Computed values

According to r²SCAN, AgHg2InTeSe3 in Cm has a mean interatomic distance between selenium and its 4 nearest neighbouring atoms of 2.667 Å and a mean interatomic distance between tellurium and its 4 nearest neighbouring atoms of 2.800 Å.

According to r²SCAN, Li₂Na₂K₄TeSe₃ in Fmm2, No. 42 has a mean interatomic distance between selenium and its 4 nearest neighbouring atoms of 2.813 Å.

According to HSE06+D3, Y₄SeS₃Cl₄ in Fmm2, No. 42 has a mean interatomic distance between selenium and its 4 nearest neighbouring atoms of 2.815 Å.

At the HSE level, VCu₂LiSeS₃ in Cm, No. 8 shows a mean interatomic distance between selenium and its 4 nearest neighbouring atoms of 2.441 Å and a mean interatomic distance between sulfur and its 4 nearest neighbouring atoms of 2.305 Å.

According to r²SCAN, Zn₂HgMgTeSe₃ in Cm, No. 8 has a mean interatomic distance between selenium and its 4 nearest neighbouring atoms of 2.555 Å and a mean interatomic distance between tellurium and its 4 nearest neighbouring atoms of 2.701 Å.

At the r²SCAN level, HgCu₂SiSTe₂Se in Cm, No. 8 shows a mean interatomic distance between selenium and its 4 nearest neighbouring atoms of 2.507 Å and a mean interatomic distance between tellurium and its 4 nearest neighbouring atoms of 2.607 Å.

According to r²SCAN, CdHg3TeSe3 in Cm has a mean interatomic distance between selenium and its 4 nearest neighbouring atoms of 2.684 Å and a mean interatomic distance between tellurium and its 4 nearest neighbouring atoms of 2.814 Å.

At the r²SCAN level, Mg4ZnS2Te2Se in Cm shows a mean interatomic distance between selenium and its 4 nearest neighbouring atoms of 2.582 Å and a mean interatomic distance between tellurium and its 4 nearest neighbouring atoms of 2.733 Å.